1. Al2Ag2Sr (space group #139): PBEsol C33 93.08 GPa, C44 31.68 GPa, ν (Hill average) 0.331, longitudinal wave velocity of the polycrystalline aggregate 4.228 km/s, isotropic aggregate V_S 2.126 km/s, Debye temperature Θ_D from the average sound velocity 255.1 K
2. Ir3RuLa2 (space group #194): PBEsol C33 279.9 GPa, C44 44.95 GPa, ν (Hill average) 0.347, longitudinal wave velocity of the polycrystalline aggregate 4.348 km/s, isotropic aggregate V_S 2.107 km/s, Debye temperature Θ_D from the average sound velocity 266.6 K
3. MgZr2As2 (space group P4/mbm): PBEsol C33 222.9 GPa, C44 83.96 GPa, ν (Hill average) 0.296
4. WNb6CN6 (space group #156): HSE06 C33 881.2 GPa, C44 252.7 GPa, ν (Hill average) 0.218
5. Sr2RaF6 (space group #139): PBEsol C33 117.1 GPa, C44 27.60 GPa, ν (Hill average) 0.307, longitudinal wave velocity of the polycrystalline aggregate 4.396 km/s, isotropic aggregate V_S 2.320 km/s, Debye temperature Θ_D from the average sound velocity 297.0 K
6. Li2MgSiSe4 (space group #121): optB88-vdW C33 46.82 GPa, C44 18.58 GPa, highest Γ-point phonon frequency of the simulation cell 439.5 cm⁻¹, ν (Hill average) 0.319, longitudinal wave velocity of the polycrystalline aggregate 4.224 km/s, isotropic aggregate V_S 2.177 km/s
7. Ni2HfB2 (space group #139): PBEsol C33 463.2 GPa, C44 181.8 GPa, ν (Hill average) 0.244, longitudinal wave velocity of the polycrystalline aggregate 6.662 km/s, isotropic aggregate V_S 3.875 km/s, Debye temperature Θ_D from the average sound velocity 594.4 K
8. SnAg2BeSe4 (space group #121): PBEsol C33 87.16 GPa, C44 24.00 GPa, ν (Hill average) 0.360, longitudinal wave velocity of the polycrystalline aggregate 3.815 km/s, isotropic aggregate V_S 1.782 km/s, Debye temperature Θ_D from the average sound velocity 207.6 K
9. AlRu3Ta2 (space group #123): PBEsol C33 374.0 GPa, C44 106.0 GPa, ν (Hill average) 0.344, longitudinal wave velocity of the polycrystalline aggregate 5.360 km/s, isotropic aggregate V_S 2.614 km/s, Debye temperature Θ_D from the average sound velocity 356.6 K
10. Au2Mg4Ca (space group #136): PBEsol C33 82.86 GPa, C44 37.60 GPa, ν (Hill average) 0.305, longitudinal wave velocity of the polycrystalline aggregate 3.869 km/s, isotropic aggregate V_S 2.049 km/s, Debye temperature Θ_D from the average sound velocity 244.6 K
11. CaAuSb (space group P63mc): PBEsol C33 69.05 GPa, C44 40.12 GPa, ν (Hill average) 0.282, longitudinal wave velocity of the polycrystalline aggregate 3.610 km/s, isotropic aggregate V_S 1.989 km/s, Debye temperature Θ_D from the average sound velocity 229.8 K
12. Ni3Ba (space group #194): PBEsol C33 131.5 GPa, C44 10.05 GPa, ν (Hill average) 0.317
13. CuRhMg4 (space group #97): PBEsol C33 123.5 GPa, C44 37.44 GPa, ν (Hill average) 0.275, longitudinal wave velocity of the polycrystalline aggregate 5.286 km/s, isotropic aggregate V_S 2.943 km/s, Debye temperature Θ_D from the average sound velocity 373.6 K
14. ZnCdBa2O2S2 (space group #156): PBEsol C33 76.27 GPa, C44 26.67 GPa, ν (Hill average) 0.324, longitudinal wave velocity of the polycrystalline aggregate 4.192 km/s, isotropic aggregate V_S 2.138 km/s, Debye temperature Θ_D from the average sound velocity 254.5 K
15. Sr3PdAl3Ge2 (space group P-62m): PBEsol C33 124.2 GPa, C44 56.49 GPa, highest Γ-point phonon frequency of the simulation cell 289.5 cm⁻¹, ν (Hill average) 0.239, longitudinal wave velocity of the polycrystalline aggregate 4.725 km/s, isotropic aggregate V_S 2.767 km/s
16. zinc orthovanadate (Zn3V2O8) (space group #166): HISS C33 260.2 GPa, C44 56.35 GPa, highest Γ-point phonon frequency of the simulation cell 934.3 cm⁻¹, ν (Hill average) 0.327, longitudinal wave velocity of the polycrystalline aggregate 6.579 km/s, isotropic aggregate V_S 3.333 km/s